Simulation summary

r²SCAN+rVV10 gives the band of the antisymmetric C-H stretch of CH3 bonded to Si (6 modes per cell) at the reacting site before the step O-SiMe3* + [AlMe2(OiPr)]2 → O-Al2Me3(OiPr)2* + SiMe4 (earlier: SiMe3(NMe2) binds at O-H and loses NMe2 as HNMe2) on OH-terminated α-cristobalite SiO2(101) with 4.9 single Si-OH groups per nm² (lateral cell size 1.6 nm²) (remark: such values missed their lab check in r2SCAN+rVV10) an intensity-weighted band centre (harmonic) of 3094 1/cm, an anharmonic frequency (Morse estimate) of 2968 1/cm and a ν̃_harm with H replaced by ²H of 2288 1/cm. PBEsol on HSE06 geometries gives a pair made of a Li substitutional on Ga and a Sn substitutional on Ga in wurtzite GaN (charge 0, spin 1/2, about C1 symmetry, nucleus: Ga with 4 N at 1.93 to 1.95 Å, 1.94 Å from the atom with the most spin) a ⁶⁹Ga nuclear quadrupole coupling eQV_zz/h of 9.55 MHz and an atomic spin population (Voronoi partitioning) of -0.001 electrons. HSE06 gives N on O's site near the interface of amorphous Al2O3 on amorphous In3GaZn2O8 (5.3 Å into the amorphous Al2O3 from interface 1, at a site bonded to 4 Al) (remark: one site in one model; this method missed its lab check; includes rebonding) a ΔQ between the relaxed geometries of charge states +1 and 0 of 10.4 amu^½ Å. r²SCAN molecular dynamics predicts that the recoil ejection of H from the surface of initially bare Ge(100), with buckled dimers (p(2×2)), then modified (added HF: 4.7 per nm²) (kick along the outward normal to the H atom, which has 1 H-Ge bond to the surface and lies 0.16 Å below the highest atom, 1.28 nm² cell at 0 K, one trajectory after a recoil of 3.387 eV) has a sphere-integrated magnetic moment on the H after 2.25 fs of 0.00 Bohr magnetons, a sphere-integrated magnetic moment on the H after 5.37 fs of 0.24 Bohr magnetons, a sphere-integrated magnetic moment on the H after 10.31 fs of 0.34 Bohr magnetons and a sphere-integrated magnetic moment on the H after 16.32 fs of 0.37 Bohr magnetons. r²SCAN gives interstitial N at the coincidence interface of C54 TiSi2(001) with N-terminated wurtzite AlN(000-1) (1 solute atom/0.79 nm², supercell matching 4:9 surface cells, rotation θ = 0.1°, ε(AlN) = 2.5%, 1.9%, with a < b < c) (remark: not checked against measurements; an idealized interface, with no sites tried inside the AlN) a most negative segregation energy from an interstitial site in bulk TiSi2 (negative if segregation is favoured) of -2.11 eV. r²SCAN+rVV10 predicts that a regular Ga-O bond near the interface of amorphous SiO2 on β-Ga2O3(-201) (0.0 Å into the β-Ga2O3 from interface 1, total charge 0, reaction: Ga-O + HCl → Ga-Cl + H-O) (remark: one path at one site in one model; the bonds that change differ from those named; not checked against measurements) has a ΔEIS vs. neutral site + HCl(g) of 0.06 eV, a transition-state energy relative to the isolated neutral site and gas-phase HCl of 1.46 eV and a final-state energy relative to the isolated neutral site and gas-phase HCl of -0.12 eV. rev-vdW-DF2//r²SCAN+rVV10 predicts that the reaction InMe3 → InMe2* + Me* (dissociative adsorption) on W(110) with a 0.5 ML p(2×1) O overlayer in threefold hollow sites (1.13 nm² slab cell) (remark: not checked against measurements) has an E_ads before reaction (negative = bound) of -0.66 eV, an energy of the product relative to the separated reactants of -1.55 eV and a product energy referenced to the separated reactants, at the energetically preferred site found of -1.98 eV. r²SCAN+rVV10 predicts that Nb-for-Hf substitution at the (100)-plane 180° ferroelectric domain wall in o-phase (Pca2_1) HfO2 (reversed tetragonal distortion with in-register polar layers, q = +1, site (0, 0, 0) of the nonpolar parent cell, 51 Å² of wall per defect) has a distance from Nb to its nearest bonded neighbour at the lowest-energy domain-wall site of 1.88 angstrom, a net Bader charge of Nb at its preferred position at the wall of 2.88 e, a distance from Nb to its nearest bonded neighbor in the preferred domain of 1.90 angstrom and a QB(Nb), lower-energy domain of 2.89 e.